When rhombohedral Zr3Ta2C5 (R-3m, #166) is calculated with GGA-PBEsol, the net magnetic moment is 0.0 μB per atom.
We ran r2SCAN meta-GGA on TmPd6Bi (P4/mmm) (no spin) (remark: 4f levels left out) and found that its calculated band gap is 0.0 eV.
We ran r²SCAN+rVV10 on the (100) face of orthorhombic BaCdSe2 (Pnma, #62) and found that its surface energy is 0.6 J/m².
When the (010) surface of Ca3Ir (Pnma) is calculated with r2SCAN meta-GGA, the adsorption energy of whole N2 in r2SCAN is -0.72 eV.
We ran r2SCAN meta-GGA on cubic Cd32S32F (P-43m, #215) (no spin) and found that its volume is 20 Å³ per atom.
We ran r2SCAN meta-GGA on tetragonal Mg4CuIn3 (P4/mmm, #123) and found that its shear modulus is 15 GPa and its Young's modulus is 41 GPa.
We ran HSE06 hybrid DFT on ilmenite-type LiTaO3 (R-3) and found that its formation energy is -2.8 eV per atom. Experiment gives LiTaO3 (hexagonal, R3c) a formation enthalpy of -1419.2 kJ/mol (298 K).
We ran r2SCAN meta-GGA on tetragonal BaLa2MnO5 (P4/mbm, #127) and found that its formation energy is -3.1 eV per atom.
When the (001) face of orthorhombic AgIn2I3 (Pnma, #62) is calculated with r2SCAN meta-GGA, the surface energy is 0.1 J/m².
When tetragonal TiPt2Cu (I4/mmm, #139) is calculated with r2SCAN meta-GGA, the formation energy is -0.8 eV per atom.
We ran the study of a defect (r²SCAN, against HSE06's band edges) on sodium incorporated on the yttrium sublattice in rhombohedral YBiO3 (R3c, #161) and found that its defect's formation energy in mid-gap, under the growth that favours it is -0.28 eV.
We ran r²SCAN+rVV10 on Ti3Zn3N (Fd-3m) and found that its formation energy is -0.8 eV per atom.
We ran r2SCAN meta-GGA on the (101) face of scheelite-type lead(II) tungstate (I41/a, #88) and found that its surface energy is 0.3 J/m².
When MgAsSe3 (C2/m) is calculated with r²SCAN+rVV10, the bulk modulus is 28 GPa.
We ran r2SCAN meta-GGA on monoclinic Sr4Zr4O11 (Pm, #6) and found that its shear modulus is 80 GPa and its Young's modulus is 202 GPa.
We ran r²SCAN+rVV10 on monoclinic In3Te2Se2 (C2/m, #12) and found that its volume is 28 Å³ per atom.